Compound & System & Functional & Remark & E$_{B}$(Ga 2p3/2) (adsorbate-free surface E$_{vac}$ = 0, calibrated to one experimental line) [eV] \\
\hline
clean a-InGaZnO$_{4}$ slab & surface Ga atom (bonded to 4 O, and to S of the adsorbate; 1.7 Å below the adsorbate-free surface's top heavy atom) beside intact adsorbed H2S, coverage 0.86 per nm² & r2SCAN ΔSCF on r2SCAN+rVV10 geometries & its lab check passed, but had no case like this; one small patch, and a learned potential made the glass; its calibration, in a metal, may not carry over; at best metastable, as a reacted form is lower & 1122.86 \\